Computed values

formula	symmetry	system	functional	remark	result
wurtzite-structure GaN containing 16.7 at.% magnesium and 16.7 at.% silicon relative to total cations	-	(0001) thin film under 0% biaxial strain, one quasirandom Ga$_{32}$Mg$_{8}$Si$_{8}$N$_{48}$ supercell	r2SCAN+rVV10	not checked against measurements	electromechanical coupling kt² 2.5 %
bare Ag(111) surface	-	ordered monolayer of the phosphonic acid C12H27O3P (R-PO(OH)2 → RPO3H* + ½ H2, R = dodecyl), coverage 3.47 molecules nm⁻², 1 per surface cell	r2SCAN+rVV10 on rev-vdW-DF2 geometries	not checked against measurements	reaction energy per molecule (from the uncoated surface and the gas, negative if favourable) -2.27 eV; work function of the uncoated surface 4.57 eV
OH-terminated amorphous HfO$_{2}$ (6.7 OH/nm²)	-	reaction O-H* + HfCl4 → O-HfCl3* + HCl (first ligand exchange), periodic surface cell, 1.19 nm²	r2SCAN+rVV10	this method missed its lab check on barriers; one patch of a glass that a learned potential made	activation barrier (from the adsorbed state) 1.14 eV; transition-state energy (relative to the separated reactants) -1.71 eV; reverse barrier (from the adsorbed products) 0.16 eV; overall barrier (largest rise from any state to a later one, desorption included) 1.32 eV
regular Al-O bond near the interface of orthorhombic Hf0.5Zr0.5O2(100) on amorphous Al2O3	-	1.1 Å into the amorphous Al2O3 from interface 1, total charge 0, reaction: Al-O + H2 → Al-H + H-O	RPBE	one path at one site in one model; an end point may not be fully relaxed; not checked against measurements	forward barrier 0.58 eV; reverse barrier 0.19 eV; reaction energy (final less initial state) 0.39 eV
reaction Ti(CH3)(Cp)* → Ti(Cp)* + CH3* on N/Ti-terminated TiN(100)	-	-	RPBE//rev-vdW-DF2	the saddle has no imaginary mode on a rigid slab	activation barrier from the adsorbed reactant 1.02 eV
the reaction BH3* → BH2* + H* on Mo(110) precovered with 6.2 Br per nm²	-	1.12 nm² cell	RPBE//rev-vdW-DF2	-	activation barrier from the adsorbed reactant 0.17 eV; reverse activation barrier from the separately adsorbed products 0.44 eV; energy of the transition state less that on the clean surface, both relative to the gas 0.60 eV
amorphous InGaZnO4 of low density (5.24 g/cm³)	-	In atom (neighbours O at 2.04, 2.09, 2.10 and 2.10 Å; nearest metal Zn at 3.21 Å; 4.87 Å from the defect) at an O vacancy (charge +1; the missing O was bonded to 1 Ga and 2 Zn; nearest metals Ga at 1.9 Å, Zn at 2.3 Å, Zn at 2.3 Å, Zn at 3.1 Å and In at 3.7 Å)	r²SCAN	not checked against measurements; a learned potential made the glass; this method's Ga and In couplings were 30 to 70% too small in two measured radicals; the isotropic part lacks core polarization; this form is never the stable one in HSE06	isotropic ¹¹⁵In hyperfine coupling 53.0 MHz; principal ¹¹⁵In hyperfine value (smallest in size) 52.2 MHz; principal ¹¹⁵In hyperfine value (middle in size) 52.5 MHz; principal ¹¹⁵In hyperfine value (largest in size) 54.3 MHz
w-AlN with 6.25% O on the anion sublattice and 2.08% compensating vacancies on the cation sublattice	-	(0001) film, ε$_{biaxial}$ = +3%, Al$_{47}$N$_{45}$O$_{3}$ per cell	r2SCAN+rVV10	-	mean Bader charge of Al 2.50 e; mean Bader charge of N -2.49 e; mean Bader charge of O -1.76 e
a-Al$_{2}$O$_{3}$ with a surface OH coverage of 7.2 per nm²	-	MoO2Cl2 adsorbed on a full inhibitor layer of benzenethiol (bound by PhSH + OH* → C6H5S* + H2O; 2.7 per nm²), simulation cell cross-section 1.11 nm²	HSE06-D3(BJ)//r2SCAN+rVV10	not checked against measurements; one patch of a glass that a learned potential made; the slab has a lower form	molecular adsorption energy (negative if bound) -1.43 eV
a-SiO$_{2}$ with a surface OH coverage of 4.1 per nm²	-	reaction [C2H3O2]* + HfCp2Cl2 → Cl* + [C2H3O2]Hf(C5H5)2Cl (HfCp2Cl2 = dichlorobis(cyclopentadienyl)hafnium) at a full inhibitor layer of acetic acid (bound by AcOH + OH* → C2H3O2* + H2O; 3.4 per nm²), less one molecule per cell,, simulation cell cross-section 1.45 nm²	r2SCAN+rVV10	one patch of a glass that a learned potential made; the slab has a lower form	reacting Hf-O distance at the transition state 2.19 Å; reacting Cl-Si distance at the transition state 2.16 Å; reacting Hf-Cl distance at the transition state 2.96 Å; reacting O-Si distance at the transition state 2.26 Å
AuI⁺ formation from gas-phase AuI$_{2}$ (e⁻ + AuI$_{2}$ → AuI⁺ + I + 2e⁻)	-	-	PBE0-D3(BJ)//ωB97X-D3(BJ)	not checked against measurements	thermochemical threshold energy at 0 K 11.08 eV
5-layer stack of BN in Ab Bc Ca Bc Cb stacking	-	stacking notation starts at the bottom, capitals mark anions	LDA	not checked against measurements	spacing between the facing atomic planes of layers 1 and 2 (from the bottom) 3.228 Å; spacing between the facing atomic planes of layers 2 and 3 (from the bottom) 3.232 Å; spacing between the facing atomic planes of layers 3 and 4 (from the bottom) 3.228 Å; spacing between the facing atomic planes of layers 4 and 5 (from the bottom) 3.248 Å
PdMg$_{3}$	P6$_{3}$cm	relaxed using the r2SCAN functional	r²SCAN	-	mean Fermi velocity 7.61 ×10⁵ m/s
Ge	-	Ag$_{Ge}$ center	HSE06	an unsure finite-size correction; this method missed its lab check on levels	zero phonon line (electron capture at charge 0) 0.43 eV
electron-induced heterolytic cleavage HfClBr$_{3}$ → HfBr$_{3}$⁺ + Cl⁻ in the gas phase	-	-	r2SCAN-D4//ωB97X-D3(BJ)	not checked against measurements	thermochemical threshold energy at 0 K 9.24 eV
rutile modification of TiO$_{2}$	-	(101) film at +0.5% biaxial strain, space group P1, the ideal rutile cell's axes	r2SCAN+rVV10	not checked against measurements; its symmetry isn't settled; undoped rutile TiO2 comes out much too soft	mean polar displacement of Ti along a 0.000 Å; mean polar displacement of Ti along b 0.000 Å; mean polar displacement of Ti along c 0.000 Å; ionic polarization from formal charges 0.0 μC/cm²